r²SCAN+rVV10 gives t-phase HfO2 (space group P42/nmc) with 6.25 cation% In and 6.25 cation% Nb (fully relaxed, single Hf28In2Nb2O64 SQS) (remark: the tetragonal cell is distorted, and is tetragonal only on average) a mean Born effective charge of In of 3.58 e, a mean Born effective charge of Hf of 5.26 e, a mean Born effective charge of Nb of 6.06 e and a mean Born effective charge of O of -2.60 e.

r²SCAN+rVV10 gives tetragonal (P42/nmc) ZrO2 with In on 6.25% of the cation sites and compensating vacancies on 1.56% of the O sites (clamped to the polar phase's (111) plane at 0% biaxial strain, in its own lowest orientation, one quasi-random Zr30In2O63 cell) a mean Born effective charge of In of 3.64 e, a mean Born effective charge of Zr of 5.41 e and a mean Born effective charge of O of -2.69 e.